[r²SCAN+U] MnO4Ru2 (#109): formation energy per atom = -1.30 eV/atom
[r²SCAN+rVV10] K2O12STi6 (#12): formation energy per atom = -3.07 eV/atom
[HSE06] sulvanite-type copper tantalum telluride: formation energy per atom = -0.40 eV/atom
[r²SCAN+U] F4MnO2Te (#2): formation energy per atom = -2.04 eV/atom
[r2SCAN] MoOs2Re (#63): formation energy per atom = -0.01 eV/atom
[r2SCAN] Ag2OsTaO6 (P21/c): formation energy per atom = -1.50 eV/atom
[r2SCAN] EuB2O4 (Pbcn): formation energy per atom = -2.87 eV/atom
[r2SCAN] LiMnWCl6 (P312): formation energy per atom = -1.41 eV/atom
[r²SCAN+rVV10] AuF8Sc2 (#12): formation energy per atom = -3.32 eV/atom
[r²SCAN+U+rVV10] F23Mn12 (#25): formation energy per atom = -2.85 eV/atom
[r2SCAN] BaTiS3 (barium titanium sulfide) (#8): formation energy per atom = -1.94 eV/atom
[r²SCAN+D4] Cl3GeH4N (#160): formation energy per atom = -0.76 eV/atom
[r2SCAN] AgO3Ru (#62): formation energy per atom = -0.71 eV/atom
[r2SCAN] Co3N4Nb (#215): formation energy per atom = -0.23 eV/atom
[r²SCAN+U] Ag3Co2F7 (P-1): formation energy per atom = -1.73 eV/atom
[PBE0] RbAlW2O8 (rubidium aluminum tungstate) (#164): formation energy per atom = -2.40 eV/atom
[r2SCAN] N3NbP (#15): formation energy per atom = -0.76 eV/atom
[r²SCANh] BaC2O6Zn (#122): formation energy per atom = -2.00 eV/atom
[r²SCAN+rVV10] FO5RbRu2 (#8): formation energy per atom = -1.43 eV/atom
[r2SCAN] CoCu3MgO6 (#5): formation energy per atom = -1.16 eV/atom
[r²SCAN+rVV10] CoGe3Se8 (#164): formation energy per atom = -0.22 eV/atom
[r2SCAN] Cl2NbSTe (#8): formation energy per atom = -1.06 eV/atom
[r2SCAN] Cs2ZrSb2 (Ibam): formation energy per atom = -0.70 eV/atom
[r2SCAN] FeMn3Th2 (#5): formation energy per atom = 0.05 eV/atom